Calculated properties

Cu3AgCd2Si2Se8 [C2] by r2SCAN meta-GGA => volume 23.2 Å³/atom
Ta3NbO10 [Cm] by PET-OMat-S (machine-learned potential) => volume 14.2 Å³/atom